Simulation summary

CHC(O)CC(O)O(a) → CHC(O)CCO(a) + O(a) on the Ir(100) facet by r2SCAN+rVV10//rev-vdW-DF2 (remark: the same calculation in rev-vdW-DF2 missed its lab check) → activation energy from the adsorbed reactant 0.64 eV